DFT results

| formula | case | theory | remark | result |
|---|---|---|---|---|
| gas-phase protolysis MoO2Cl2 + (CH3)2NNH2 → MoO2(CH3N(CH3)NH)Cl + HCl | - | CCSD(T)//ωB97X-D3(BJ) | the same calculation in ωB97M-V missed its lab check on transition metals' reaction enthalpies | heat of reaction ΔH at 298 K -10.1 kJ/mol |
| the gas-phase reaction Zr(MeCp)(OtBu)3 → Zr(MeCp)(OH)(OtBu)2 + Me2C=CH2 | - | r²SCAN-D4//PBE0-D3(BJ) | not checked against measurements | heat of reaction at 298 K (ΔH, negative if exothermic) 74.3 kJ/mol |
| gas-phase abstraction Ta((CH3)3CN)(N(CH3)2)3 + H → Ta((CH3)3CN)(CH3NCH2)(N(CH3)2)2 + H2 | - | PW6B95-D3(BJ)//ωB97X-D3(BJ) | the same calculation in ωB97M-V missed its lab check on transition metals' reaction enthalpies | heat of reaction ΔH at 298 K -63.7 kJ/mol |
| gas-phase reaction WF6 + Si(OH)(OSiH3)3 → W(OSi(OSiH3)3)F5 + HF | second reactant: a molecular model of a lone silanol; surface modeled: silica | ωB97M-V//ωB97X-D3(BJ) | not checked against measurements | heat of reaction ΔH at 298 K -13.3 kJ/mol; free enthalpy of reaction ΔrG at 100 °C and 1 bar 0.8 kJ/mol; free enthalpy of reaction ΔrG at 200 °C and 1 bar 5.1 kJ/mol; free enthalpy of reaction ΔrG at 300 °C and 1 bar 9.5 kJ/mol; free enthalpy of reaction ΔrG at 400 °C and 1 bar 13.8 kJ/mol |
| gas-phase reaction RhF6 → RhF5 + F | - | ωB97M-V//PBE0-D3(BJ) | not checked against measurements | ΔH_rxn at 298 K 160.5 kJ/mol |
| gas-phase reaction Sn(OtBu)4 + H2O → Sn(OH)(OtBu)3 + tBuOH | - | PBE0-D3(BJ) | not checked against measurements | heat of reaction at 298 K (ΔH, negative if exothermic) 9.6 kJ/mol; ΔS_rxn at 298 K and 1 bar 57 J/(mol K) |
| gas-phase reaction CoI2 + SiH4 → CoHI + SiH3I | - | ωB97M-V//PBE0-D3(BJ) | not checked against measurements; spin-orbit coupling is treated only roughly | heat of reaction at 298 K (ΔH, negative if exothermic) 101.5 kJ/mol; reaction Gibbs free energy at 298 K and 1 bar 92 kJ/mol; reaction Gibbs free energy at 500 K and 1 bar 83 kJ/mol; reaction Gibbs free energy at 700 K and 1 bar 74 kJ/mol |
| the gas-phase protolysis Si(CH3)4 + HCOOH → Si(CH3)3(OCHO) + CH4 | - | r²SCAN-D4//ωB97X-D3(BJ) | - | heat of reaction ΔH at 298 K -110.9 kJ/mol |
| the gas-phase oxidative addition Ir(MeCp) + H2O → IrH(MeCp)(OH) | - | ωB97M-V//ωB97X-D3(BJ) | this method missed its lab check on transition metals' reaction enthalpies; strong spin-orbit coupling is left out | heat of reaction ΔH at 298 K -269.2 kJ/mol; free enthalpy of reaction ΔrG at 100 °C and 1 bar -205.8 kJ/mol; free enthalpy of reaction ΔrG at 200 °C and 1 bar -188.7 kJ/mol; free enthalpy of reaction ΔrG at 300 °C and 1 bar -171.7 kJ/mol; free enthalpy of reaction ΔrG at 400 °C and 1 bar -154.8 kJ/mol |
| the gas-phase reaction Ga(iBu)Cl2 → GaHCl2 + Me2C=CH2 | - | r²SCAN-D4//PBE0-D3(BJ) | not checked against measurements | heat of reaction at 298 K (ΔH, negative if exothermic) 109.5 kJ/mol |
| gas-phase reaction cyclo[CH2CH2CH2CH2CH2CH2] → cyclo[CH2CH2CH2CH2CHCH] + H2 | - | CCSD(T)//PBE0-D3(BJ) | not checked against measurements | ΔH_rxn at 298 K 119.4 kJ/mol |
| abstraction Zn(C2H5)2(g) + H(g) → Zn(CH3CH)(C2H5)(g) + H2(g) | - | ωB97M-V//ωB97X-D3(BJ) | - | heat of reaction ΔH at 298 K -34.9 kJ/mol; free enthalpy of reaction ΔrG at 100 °C and 1 bar -47.2 kJ/mol; free enthalpy of reaction ΔrG at 200 °C and 1 bar -50.6 kJ/mol; free enthalpy of reaction ΔrG at 300 °C and 1 bar -54.0 kJ/mol; free enthalpy of reaction ΔrG at 400 °C and 1 bar -57.4 kJ/mol |